r2SCAN+rVV10 with HSE06 band edges predicts that an arsenic-on-antimony antisite defect in monoclinic SbAs3Se6 [P2_1/m, monoclinic] (remark: further charges may be stable) has a transition level above valence band (0/-2) of 0.88 eV and a transition level below conduction band (0/-2) of 0.07 eV.